Calculated properties

compound & space group & case & method & remark & hole mass (harmonic mean over directions) [m_e] \\
\hline
monoclinic SrCaLa2Ag2Se6 & Pm, No. 6 & - & DFT-r2SCAN & - & 0.779 \\
hexagonal W2MoSe6 (tungsten molybdenum selenide) & P-6m2, No. 187 & under 1.5 GPa pressure & mTASK & - & 0.816 \\
cubic CsVCl6 (cesium vanadium chloride) & F-43m, No. 216 & - & DFT-r2SCAN & doubtful & 2.382 \\
tetragonal CTe2 & P42/mnm, No. 136 & - & TASK & - & 0.783 \\